chalcopyrite-type copper iron diselenide
functional: r2SCANh
r2SCANh band gap: 1.24 eV
ΔE<sub>g</sub> (smallest vertical gap minus band gap, r²SCANh): 0.11 eV

FeCaLiN<sub>2</sub> in P2<sub>1</sub>/c, no. 14
functional: r2SCANh
r2SCANh band gap: 2.11 eV
ΔE<sub>g</sub> (smallest vertical gap minus band gap, r²SCANh): 0.00 eV